Calculated properties

We ran AM05 on orthorhombic ordered In0.2Al0.8Sb (space group No. 44) (biaxially strained by +1.5% in the (001) plane) and found that its calculated band gap is 0.88 eV.